- In0.3125Ga0.6875As0.125Sb0.875/AlAs0.5Sb0.5 on GaSb(001): HSE06 + spin-orbit coupling electron barrier from the first layer into the second 0.378 eV, hole barrier from the first layer into the second 0.609 eV, theoretical first layer's gap 0.333 eV, theoretical second layer's gap 1.32 eV
- GeSn (12.5% Sn)/Si₀.₇₅Ge₀.₂₁₈₇₅Sn₀.₀₃₁₂₅ interface, pseudomorphic on Ge₀.₉Sn₀.₁(110): HSE06 + spin-orbit coupling electron barrier from the first layer into the second -0.0738 eV, hole barrier from the first layer into the second 0.456 eV, theoretical first layer's gap 0.295 eV, theoretical second layer's gap 0.677 eV
- CaZrO3/SrTiO3 on SrTiO3(001): a dielectric-dependent hybrid + spin-orbit coupling (remark: this method failed a lab check: barrier for electrons) electron barrier from the first layer into the second -2.06 eV
- ZnCdS (50% Zn)/AlP interface, pseudomorphic on GaAs₀.₂₅P₀.₇₅(110): HSE06 + spin-orbit coupling (remark: this method failed a lab check: barrier for electrons) electron barrier from the first layer into the second 0.180 eV